Calculated properties

Within r²SCAN, orthorhombic Mg3WN3 [Cmcm] is found to have a formation energy per atom of -0.76 eV atom⁻¹. triclinic KCdSbBr5Cl [P1] was studied in PET-OMAD-S (machine-learned potential), where its formation energy per atom equals -1.10 eV atom⁻¹. Within r2SCAN+D3(BJ)-ATM, GaSiO3 [P-31m] is found to have a formation energy per atom of -2.49 eV atom⁻¹. Within r²SCAN, monoclinic Ba2SrWO6 [C2/m] is found to have a formation energy per atom of -3.00 eV atom⁻¹. Within PET-OMat-S+D3(BJ) (machine-learned potential), trigonal CsSrBiBr6 [P312] is found to have a formation energy per atom of -1.73 eV atom⁻¹. tetragonal SrMgZn5 [I-4m2] was studied in PBEsol, where its formation energy per atom equals -0.15 eV atom⁻¹. Within SG4, tetragonal dilithium telluride [P4/nmm] is found to have a formation energy per atom of -0.94 eV atom⁻¹. In experiments on Li2Te (Fm-3m), the formation enthalpy is -85 kcal/mol (298 K). Within PET-OMat-S (machine-learned potential), orthorhombic NaAuS [Cmcm] is found to have a formation energy per atom of -0.69 eV atom⁻¹. Within HSE06, monoclinic Sr2CrNbO6 [C2/m] (remark: not the ground state) is found to have a formation energy per atom of -2.91 eV atom⁻¹. rhombohedral CsGaS2 [R-3m] was studied in LDA, where its formation energy per atom equals -0.94 eV atom⁻¹. monoclinic B3PAsSb [Cm] was studied in PBEsol, where its formation energy per atom equals 0.03 eV atom⁻¹. monoclinic BiSbGeO5 [Cm] was studied in PBEsol, where its formation energy per atom equals -1.46 eV atom⁻¹.